Calculations on a C atom (in C12H33N4Ti; bonded to 3 H and C; one of 4 alike) of reacted Ti(NEtMe)4 (turned into C12H33N4Ti (with H from the slab, on O)) on α-cristobalite SiO2(101) with 4.9 single silanols per nm² (coverage 0.61 per nm²) with r²SCAN ΔSCF on r²SCAN+rVV10 geometries (remark: not checked against measurements; other products may be lower) yield a core-level C 1s binding-energy shift (relative to C bonded to 3 H and C in gaseous Ti(NEtMe)4) of 0.12 eV, an initial-state part of the C 1s shift (relative to C bonded to 3 H and C in gaseous Ti(NEtMe)4) of 0.60 eV and a final-state (screening) part of the C 1s shift (relative to C bonded to 3 H and C in gaseous Ti(NEtMe)4) of -0.48 eV. With r²SCAN ΔSCF on r²SCAN+rVV10 geometries, we obtain for a C atom (in C2H6N; bonded to 3 H and N; one of 2 alike) of reacted Ta(NMe2)5 (split into C8H24N4Ta (on Co and Si) and C2H6N (on Si)) on pristine CoSi2(111) terminated by a complete Si–Co–Si triple layer (surface coverage 0.91 nm⁻²) (remark: not checked against measurements; other products may be lower) a ΔBE(C 1s) vs. C bonded to 3 H and N in Ta(NMe2)5(g), after adding the work function Φ of the adsorbate-free surface of -0.07 eV, an initial-state part of the C 1s shift (relative to C bonded to 3 H and N in gaseous Ta(NMe2)5, after adding the adsorbate-free surface's work function) of 1.85 eV and a final-state (screening) part of the C 1s shift (relative to C bonded to 3 H and N in gaseous Ta(NMe2)5, after adding the adsorbate-free surface's work function) of -1.92 eV. With r²SCAN ΔSCF on r²SCAN+rVV10 geometries, we obtain for a C atom (in C2H7Si; bonded to 3 H and Si; one of 2 alike) of reacted SiHMe3 (split into C2H7Si (on Al and N) and CH3 (on Al)) on bare AlN(10-10) (coverage 1.08 per nm²) (remark: not checked against measurements; other products may be lower) a core-level C 1s binding-energy shift (relative to C bonded to 3 H and Si in gaseous SiHMe3) of -0.76 eV, an initial-state part of the C 1s shift (relative to C bonded to 3 H and Si in gaseous SiHMe3) of 0.55 eV and a final-state (screening) part of the C 1s shift (relative to C bonded to 3 H and Si in gaseous SiHMe3) of -1.31 eV. Calculations on a C atom (in C2H5; bonded to 3 H and C) of reacted C2H4 (turned into C2H5 (with H from the slab, on Si)) on H/Si(111) (1 ML, one H on each top Si) (surface coverage 0.87 nm⁻²) with PBEsol ΔSCF on r²SCAN+rVV10 geometries (remark: not checked against measurements; other products may be lower) yield a C 1s XPS chemical shift referenced to the C atom bonded to C and 2 H in the free C2H4 molecule of -1.55 eV. With RPBE ΔSCF on r²SCAN+rVV10 geometries, we obtain for a C atom (bonded to H and 2 C, and to Ru of the surface; one of 2 alike) of intact adsorbed (2,4-dimethylpentadienyl)(ethylcyclopentadienyl)ruthenium on pristine RuAl(110) (surface coverage 1.00 nm⁻²) (remark: not checked against measurements; partly dissociated, with a bond stretched by over 18%) a core-level C 1s binding-energy shift (relative to C bonded to H, 2 C and Ru in gaseous Ru(EtCp)(dmpd), 1.42, 1.43 and 2.20 Å from its heavy neighbours, after adding the adsorbate-free surface's work function) of -0.97 eV. With PBEsol ΔSCF on r²SCAN+rVV10 geometries, we obtain for a C atom (in C2F3O2; bonded to 2 O and C) of the adsorbed product of the step OH* + CF3COOH → O2CCF3* + H2O on hydroxylated anatase TiO2(001), with 4.7 terminal OH per nm² (coverage 0.78 per nm²) (remark: not checked against measurements; the real surface's full reconstruction is left out; the product may have lower forms; less sure, as electrons probably drifted into a level that the hole pulls down) a C 1s XPS chemical shift referenced to the C atom bonded to C and 2 O in the free CF3COOH molecule of -1.90 eV. Calculations on a C atom (in C4H10Al; bonded to 2 H, C and Al; C-C 1.54 Å, C-Al 2.01 Å) of reacted AlEt3 (split into C4H10Al (on O) and C2H5 (on Ga)) on amorphous InGaZnO4 bearing 6.9 OH groups per square nanometer (surface coverage 0.86 nm⁻²) with PBEsol ΔSCF on r²SCAN+rVV10 geometries (remark: not checked against measurements; one small patch, and a learned potential made the glass; the surface is metastable, as it has a lower form; other products may be lower) yield a C 1s core-level shift vs. C bonded to 2 H, C and Al in gas-phase Al(C2H5)3 of -1.11 eV. With r²SCAN ΔSCF on r²SCAN+rVV10 geometries, we obtain for a C atom (bonded to 2 H and 2 C; one of 2 alike) of intact adsorbed tricarbonyl(1,3-cyclohexadiene)ruthenium on Ru(0001) (clean surface) (surface coverage 0.99 nm⁻²) (remark: not checked against measurements; at best metastable, as a reacted form is lower; a charge-transfer final state, so the main line may lie higher) a core-level C 1s binding-energy shift (relative to C bonded to 2 H and 2 C in gaseous Ru(chd)(CO)3, after adding the adsorbate-free surface's work function) of -0.87 eV and a final-state (screening) part of the C 1s shift (relative to C bonded to 2 H and 2 C in gaseous Ru(chd)(CO)3, after adding the adsorbate-free surface's work function) of -1.52 eV. Calculations on a C atom (bonded to 2 H at 1.08 to 1.10 Å and 2 Si at 1.94 to 1.98 Å; bonded to the added H; 0.7 Å into the amorphous SiO2 from the interface at the Si face (0001) of 4H-SiC) at interstitial H (charge +1; 1.6 Å into the amorphous SiO2 from the interface at the Si face (0001) of 4H-SiC) in a stack of nitrided SiO2 on the polar faces of 4H-SiC with r²SCAN ΔSCF on HSE06 geometries (remark: atoms' shifts narrowly missed their lab check; one small model of the interface) yield a C 1s core-level shift relative to the same atom in the defect-free structure of 0.45 eV. With r²SCAN ΔSCF on r²SCAN+rVV10 geometries, we obtain for a C atom (bonded to H and 2 C; one of 2 alike) of intact adsorbed MgCp2 on clean (001) face of TiSi2 in the C54 structure (surface coverage 0.64 nm⁻²) (remark: not checked against measurements; the thin slab distorts; the surface is metastable, as it has a lower form; partly dissociated, with a bond stretched by over 18%) a core-level C 1s binding-energy shift (relative to C bonded to H, 2 C and Mg in gaseous MgCp2, after adding the adsorbate-free surface's work function) of -1.91 eV, an initial-state part of the C 1s shift (relative to C bonded to H, 2 C and Mg in gaseous MgCp2, after adding the adsorbate-free surface's work function) of 0.23 eV and a final-state (screening) part of the C 1s shift (relative to C bonded to H, 2 C and Mg in gaseous MgCp2, after adding the adsorbate-free surface's work function) of -2.14 eV. With PBEsol ΔSCF on r²SCAN+rVV10 geometries, we obtain for a C atom (in C2H5; bonded to 3 H and C, and to Mo of the surface; one of 2 alike) of the adsorbed product of the step ZnEt* → Zn* + Et* (earlier: ZnEt2 dissociates at its bond to Et) on Mo(110) (clean surface) (surface coverage 0.89 nm⁻²) (remark: not checked against measurements; the product may have lower forms) a C 1s core-level shift vs. C bonded to 3 H and C in gaseous DEZ (adsorbate-free surface work function added) of -0.56 eV. With HSE06 ΔSCF on r²SCAN+rVV10 geometries, we obtain for a C atom (in C9H24HfN3; bonded to 3 H and C; one of 3 alike) of the adsorbed product of the step O-H* + Hf(NEtMe)4 → O-Hf(NEtMe)3* + HNEtMe on hydroxylated monoclinic HfO2(-111) surface (2.3 terminal OH/nm², 2.3 bridging OH/nm²) (surface coverage 0.76 nm⁻²) (remark: not checked against measurements; the product may have lower forms) a C 1s binding energy shift relative to C bonded to 3 H and one C in gas-phase Hf(NEtMe)4 of -0.13 eV. With PBEsol ΔSCF on r²SCAN geometries, we obtain for a Ta atom occupying a Si lattice site in 4H-SiC (4H polytype, charge +1, on the Si site with 4 C at 1.88 to 1.89 Å, atom: C with 4 Si at 1.90 to 1.92 Å, 3.1 Å from the defect) (remark: such values missed their lab check) a carbon 1s core-electron binding energy minus its value at the same site in the defect-free lattice of 0.56 eV and a C 1s BE shift referenced to the mean over C sites in the pristine host of 0.59 eV. With r²SCAN ΔSCF on r²SCAN+rVV10 geometries, we obtain for a C atom (bonded to 3 H and N) of intact adsorbed MeNH2 on Rh(111) (clean surface) (surface coverage 1.01 nm⁻²) (remark: not checked against measurements) a core-level C 1s binding-energy shift (relative to C bonded to 3 H and N in gaseous MeNH2, after adding the adsorbate-free surface's work function) of -0.74 eV, an initial-state part of the C 1s shift (relative to C bonded to 3 H and N in gaseous MeNH2, after adding the adsorbate-free surface's work function) of 1.81 eV and a final-state (screening) part of the C 1s shift (relative to C bonded to 3 H and N in gaseous MeNH2, after adding the adsorbate-free surface's work function) of -2.55 eV. With PBEsol ΔSCF on r²SCAN+rVV10 geometries, we obtain for a C atom (in C6H18HfN3; bonded to 3 H and N; one of 6 alike) of the adsorbed product of the step Hf(NMe2)4 → Hf(NMe2)3* + NMe2* on clean (10-10) surface of wurtzite ZnO (surface coverage 0.75 nm⁻²) (remark: not checked against measurements; the product may have lower forms) a C 1s XPS chemical shift vs. C bonded to 3 H and one N in gaseous tetrakis(dimethylamido)hafnium of -0.17 eV. With HSE06 ΔSCF, we obtain for a C atom (bonded to 3 Si at 1.86 to 1.88 Å and 1 Al at 2.12 Å; 2.9 Å from the defect's centre; 0.8 Å into the 4H-SiC from the interface at the C face (000-1) of 4H-SiC) at a C dangling bond (backed by three Si) (charge -1; 0.9 Å into the 4H-SiC from the interface at the C face (000-1) of 4H-SiC) in a stack of Al2O3 on a 4H-SiC(0001) substrate (remark: atoms' shifts narrowly missed their lab check; one small model of the interface) a C 1s core-level shift relative to the same atom in the defect-free structure of -0.83 eV. Calculations on a C atom (in C2H5; bonded to 3 H and C) of reacted AlEt3 (split into C4H10Al (on Ni) and C2H5 (on Si)) on bare NiSi(010), in the setting Pnma, whose b is the shortest axis (coverage 0.89 per nm²) with RPBE ΔSCF on r²SCAN+rVV10 geometries (remark: not checked against measurements; the thin slab distorts; the surface is metastable, as it has a lower form; other products may be lower) yield a core-level C 1s binding-energy shift (relative to C bonded to 3 H and C in gaseous AlEt3, after adding the adsorbate-free surface's work function) of -1.34 eV. With RPBE ΔSCF on r²SCAN+rVV10 geometries, we obtain for a C atom (bonded to 3 F and C; C-F 1.33 to 1.39 Å, C-C 1.50 Å) of intact adsorbed hexafluoroacetylacetone (enol) on W(110) (clean surface) (surface coverage 0.88 nm⁻²) (remark: not checked against measurements) a core-level C 1s binding-energy shift (relative to C bonded to 3 F and C in gaseous Hhfac, 1.34, 1.34, 1.34 and 1.52 Å from its heavy neighbours, after adding the adsorbate-free surface's work function) of -2.57 eV. With r²SCAN ΔSCF on r²SCAN+rVV10 geometries, we obtain for a C atom (bonded to H, 2 C and Ru, and to Ir of the surface) of intact adsorbed Ru(EtCp)2 on Ir(111) (clean surface) (surface coverage 0.98 nm⁻²) (remark: not checked against measurements; partly dissociated, with a bond stretched by over 18%; at best metastable, as a reacted form is lower) a C 1s XPS chemical shift vs. C bonded to H, 2 C and Ru in the free Ru(EtCp)2 molecule (non-hydrogen neighbours at 1.43, 1.43 and 2.18 Å), after addition of the work function of the adsorbate-free surface of 0.73 eV, an initial-state part of the C 1s shift (relative to C bonded to H, 2 C and Ru in gaseous Ru(EtCp)2, 1.43, 1.43 and 2.18 Å from its heavy neighbours, after adding the adsorbate-free surface's work function) of 2.87 eV and a final-state (screening) part of the C 1s shift (relative to C bonded to H, 2 C and Ru in gaseous Ru(EtCp)2, 1.43, 1.43 and 2.18 Å from its heavy neighbours, after adding the adsorbate-free surface's work function) of -2.14 eV. Calculations on a C atom (bonded to 2 H, N and C; one of 4 alike) of intact adsorbed Zr(NEtMe)4 on bare α-Al2O3(0001) (coverage 0.73 per nm²) with HSE06 ΔSCF on r²SCAN+rVV10 geometries (remark: not checked against measurements) yield a core-level C 1s binding-energy shift (relative to C bonded to 2 H, N and C in gaseous Zr(NEtMe)4) of -0.21 eV. With PBEsol ΔSCF on r²SCAN+rVV10 geometries, we obtain for a C atom (in C2H5Zn; bonded to 2 H, C and Zn, and to Si of the surface) of reacted ZnEt2 (split into C2H5Zn (on N and Si) and C2H5 (on Si)) on clean β-Si3N4(0001) slab (surface coverage 0.67 nm⁻²) (remark: not checked against measurements; the surface is metastable, as it has a lower form; other products may be lower) a core-level C 1s binding-energy shift (relative to C bonded to 2 H, C and Zn in gaseous ZnEt2) of 0.65 eV. With PBEsol ΔSCF on r²SCAN+rVV10 geometries, we obtain for a C atom (in C6H17N2OZr; bonded to 2 H, N and C; one of 2 alike) of the adsorbed product of the step O-Zr(NEtMe)3* + H2O → O-Zr(NEtMe)2(OH)* + HNEtMe (earlier: Zr(NEtMe)4 binds at O-H and loses NEtMe as HNEtMe) on OH-terminated m-ZrO2(-111) (4.5 bridging OH nm⁻²) (surface coverage 0.75 nm⁻²) (remark: not checked against measurements; the product may have lower forms) a core-level C 1s binding-energy shift (relative to C bonded to 2 H, N and C in gaseous Zr(NEtMe)4) of -0.29 eV.